Computed values

r2SCAN predicts that Ca$_{2}$YbCu$_{2}$O$_{4}$Cl$_{2}$ [I4/mmm, #139] has a magnitude of the Yb spin magnetic moment with spin-orbit coupling of 0.47 μB and a magnitude of the Cu spin magnetic moment with spin-orbit coupling of 0.18 μB.

r2SCAN+rVV10 predicts that CsNa$_{2}$PuI$_{6}$ [R3, #146] has a magnitude of the Pu spin magnetic moment with spin-orbit coupling of 4.76 μB and a net spin moment with SOC of 4.87 μB per formula unit.

r2SCAN+rVV10 predicts that Y$_{8}$SiBi$_{5}$ [I$\bar{4}$, #82] has a magnitude of the Y spin magnetic moment with spin-orbit coupling of 0.28 μB and a net spin moment with SOC of 4.83 μB per formula unit.

r2SCAN+U gives Tutton salt Tl$_{2}$Ni(SO$_{4}$)$_{2}$·6H$_{2}$O a magnitude of the Ni spin magnetic moment with spin-orbit coupling of 1.73 μB and a net spin moment with SOC of 2.00 μB per formula unit.

r2SCAN+U gives Rb2LiPuBr5 [Cmc21] a magnitude of the Pu spin magnetic moment with spin-orbit coupling of 5.38 μB and a net spin moment with SOC of 5.86 μB per formula unit.

r2SCAN predicts that HfTiFeIr [F$\bar{4}$3m, #216] has a magnitude of the Hf spin magnetic moment with spin-orbit coupling of 0.18 μB, a magnitude of the Ti spin magnetic moment with spin-orbit coupling of 0.50 μB, a magnitude of the Fe spin magnetic moment with spin-orbit coupling of 1.96 μB, a magnitude of the Ir spin magnetic moment with spin-orbit coupling of 0.17 μB and a net spin moment with SOC of 0.98 μB per formula unit.

r2SCAN predicts that Fr$_{4}$Cu$_{3}$F$_{10}$ [C2/m, #12] has a magnitude of the Cu spin magnetic moment with spin-orbit coupling of 0.75 μB and a net spin moment with SOC of 2.99 μB per formula unit.

r2SCAN+U predicts that SrGaWO$_{5}$ [C2/c, #15] has a magnitude of the W spin magnetic moment with spin-orbit coupling of 0.44 μB.

r2SCAN+rVV10 predicts that NaTl$_{2}$NpCl$_{6}$ [C2/m, #12] has a magnitude of the Np spin magnetic moment with spin-orbit coupling of 3.54 μB.

r2SCAN gives RaVS$_{3}$ [Cmc2$_{1}$, #36] a magnitude of the V spin magnetic moment with spin-orbit coupling of 0.91 μB and a net spin moment with SOC of 1.00 μB per formula unit.

r2SCAN predicts that Ni$_{2}$Pt [P$\bar{1}$, #2] has a magnitude of the Ni spin magnetic moment with spin-orbit coupling of 0.87 μB, a magnitude of the Pt spin magnetic moment with spin-orbit coupling of 0.35 μB and a net spin moment with SOC of 1.93 μB per formula unit.

r2SCAN+U gives RbUCl5 [C2/c] a magnitude of the U spin magnetic moment with spin-orbit coupling of 1.73 μB.

r2SCAN+rVV10 predicts that K$_{2}$CeScTe$_{4}$ [P2/m, #10] has a magnitude of the Ce spin magnetic moment with spin-orbit coupling of 1.03 μB.

r2SCAN predicts that CoPt$_{12}$Ga$_{3}$ [P4/mmm, #123] has a magnitude of the Co spin magnetic moment with spin-orbit coupling of 2.40 μB and a net spin moment with SOC of 3.36 μB per formula unit.

r2SCAN+rVV10 gives Cs$_{2}$RbNpBr$_{6}$ [P2$_{1}$/c, #14] a magnitude of the Np spin magnetic moment with spin-orbit coupling of 3.63 μB and a net spin moment with SOC of 3.88 μB per formula unit.

r2SCAN+U+rVV10 predicts that Fr$_{3}$Mn$_{2}$Br$_{8}$ [R$\bar{3}$m, #166] has a magnitude of the Mn spin magnetic moment with spin-orbit coupling of 4.24 μB and a net spin moment with SOC of 9.01 μB per formula unit.

r2SCAN+rVV10 predicts that Fr$_{2}$PaCl$_{6}$ [P$\bar{3}$m1, #164] has a magnitude of the Pa spin magnetic moment with spin-orbit coupling of 0.85 μB and a net spin moment with SOC of 0.94 μB per formula unit.

r2SCAN+rVV10 gives UHSe$_{2}$ [R3m, #160] a magnitude of the U spin magnetic moment with spin-orbit coupling of 0.89 μB.

r2SCAN gives LiBaNpF$_{8}$ [I$\bar{4}$, #82] a magnitude of the Np spin magnetic moment with spin-orbit coupling of 1.63 μB and a net spin moment with SOC of 1.82 μB per formula unit.

r2SCAN predicts that MnPd$_{3}$Pt [Cmcm, #63] has a magnitude of the Mn spin magnetic moment with spin-orbit coupling of 4.03 μB.

r2SCAN+U predicts that CeAmZr$_{2}$O$_{7}$ [Imma, #74] has a magnitude of the Ce spin magnetic moment with spin-orbit coupling of 0.92 μB, a magnitude of the Am spin magnetic moment with spin-orbit coupling of 5.25 μB and a net spin moment with SOC of 6.84 μB per formula unit.

r2SCAN gives LaTaVGe$_{2}$ [I$\bar{4}$m2, #119] a magnitude of the V spin magnetic moment with spin-orbit coupling of 1.13 μB.

r2SCAN+rVV10 predicts that Cs$_{3}$NaNp$_{2}$Se$_{6}$ [C2/m, #12] has a magnitude of the Np spin magnetic moment with spin-orbit coupling of 2.89 μB.

r2SCAN gives AcRhRuO6 [P312] a magnitude of the Rh spin magnetic moment with spin-orbit coupling of 0.31 μB, a magnitude of the Ru spin magnetic moment with spin-orbit coupling of 1.38 μB and a net spin moment with SOC of 2.00 μB per formula unit.

r2SCAN gives Hf$_{4}$FeNiP$_{2}$ [Pm, #6] a magnitude of the Fe spin magnetic moment with spin-orbit coupling of 1.83 μB.

r2SCAN gives PuPd [Pnma, #62] a magnitude of the Pu spin magnetic moment with spin-orbit coupling of 4.80 μB and a net spin moment with SOC of 5.38 μB per formula unit.

r2SCAN+rVV10 predicts that Na$_{2}$PuSnSe$_{4}$ [P2/m, #10] has a magnitude of the Pu spin magnetic moment with spin-orbit coupling of 4.51 μB.

r2SCAN predicts that NiPt [I4/mmm, #139] has a magnitude of the Ni spin magnetic moment with spin-orbit coupling of 0.92 μB and a net spin moment with SOC of 1.14 μB per formula unit.

r2SCAN+U gives CuPdPt$_{2}$O$_{6}$ [Cmmm, #65] a magnitude of the Cu spin magnetic moment with spin-orbit coupling of 0.69 μB.

r2SCAN+U predicts that MnCr$_{2}$IrO$_{8}$ [Cmmm, #65] has a magnitude of the Mn spin magnetic moment with spin-orbit coupling of 2.71 μB, a magnitude of the Cr spin magnetic moment with spin-orbit coupling of 2.05 μB, a magnitude of the Ir spin magnetic moment with spin-orbit coupling of 0.59 μB, a magnitude of the O spin magnetic moment with spin-orbit coupling of 0.13 μB and a net spin moment with SOC of 6.15 μB per formula unit.

r2SCAN+rVV10 gives Ba3ScUS6 [R-3c] a magnitude of the U spin magnetic moment with spin-orbit coupling of 2.32 μB and a net spin moment with SOC of 2.89 μB per formula unit.

r2SCAN predicts that U$_{2}$SbO$_{2}$ [I4/mmm, #139] has a magnitude of the U spin magnetic moment with spin-orbit coupling of 1.92 μB, a magnitude of the Sb spin magnetic moment with spin-orbit coupling of 0.15 μB and a net spin moment with SOC of 4.77 μB per formula unit.